transition-state theory on rev-vdW-DF2//r2SCAN+rVV10 (no better than guessing on published processes) gives the initial uptake of bis(N,N'-diisopropylacetamidinato)manganese with no inhibitor on bare TiN(100) versus amorphous SiO2 with 4.1 OH per nm² (precursor at 10 Pa) (remark: this method missed its lab check on sticking probabilities; first steps on ideal surfaces, not a film's selectivity; one patch of a glass that a learned potential made; the slab has a lower form; this approach missed its lab check on selectivity; uptake on SiO2 may be too high; uptake on TiN(100) may be too high) a decades of uptake selectivity, TiN(100) over SiO2, at 150 °C of 0.0 and a decades of uptake selectivity, TiN(100) over SiO2, at 250 °C of 0.0.